Simulation summary

Sb_Si at the Er<sub>3</sub>Si<sub>5</sub>(0001)/Si(111) interface, 1.3·10¹⁴ at./cm² by r2SCAN (remark: a lone dopant may differ; an idealized interface; this method failed its lab check) -> interface segregation energy E<sub>seg</sub> with respect to bulk Si -0.76 eV, E(solute at interface) − E(solute in bulk Er<sub>3</sub>Si<sub>5</sub>) 0.45 eV, partition energy in Er<sub>3</sub>Si<sub>5</sub> relative to Si -1.21 eV